Rh in Fm-3m, randomly placed Pd atoms on Rh sites, 5.8 per 100 lattice sites | PBEsol | typical nearest-neighbor distance d(Pd–Pd) 3.41 angstrom | typical distance d(Pd–Rh) to the closest Rh atom 2.68 angstrom | typical nearest-neighbor distance d(Rh–Rh) 2.65 angstrom